Formula; System; Functional; Remark; Result
free-standing (010) slab of monoclinic (P21/c) ZrO2 with 7 cation layers; bare surfaces; PBEsol on r2SCAN+rVV10 geometries; not checked against measurements; "surface energy (mean of both faces) 1.36 J/m2; energy relative to the bulk monoclinic (P21/c) phase 324.4 meV per cation; magnitude of the difference between its faces' vacuum levels 0.00 eV"
a free-standing (111) film of 4 cation layers cut from polar orthorhombic (Pca21) HfO2; polar axis c, with 1 × (F⁻ added on the positive face and O replaced by F on the negative face) per 45 Å² cell; LDA on r2SCAN+rVV10 geometries; not checked against measurements; "surface energy (mean of both faces, relative to the crystal and free HF and H2O at 0 K) 1.04 J/m2; energy relative to the bulk monoclinic (P21/c) phase and free HF and H2O at 0 K 412.5 meV per cation; energy of the crystal that it was cut from relative to the bulk monoclinic (P21/c) phase 48.6 meV per cation; energy change from the bare film (per pair of charges put on the faces, taking up HF and giving off H2O, negative if favorable) -3.331 eV; vacuum level at the polarization's positive face minus that at its negative face 0.51 eV"